DFT results

crystal; space group; functional; shear modulus [GPa]; Young's modulus (Y) [GPa]
ordered Hf0.25Ti0.75O2; Cm, no. 8; r2SCAN+rVV10; 61; 165